Calculated properties

| formula | symmetry | method | remark | result |
|---|---|---|---|---|
| ordered Cd0.2Mg0.8S0.4Se0.6 | #160 | DFT (PBEsol) | without LO-TO splitting | top optical phonon 380 cm-1 |
| VOs | #221 | RPA@PBEsol | doubtful: it includes the strain energy of another functional's geometry | energy of formation -0.24 eV/atom |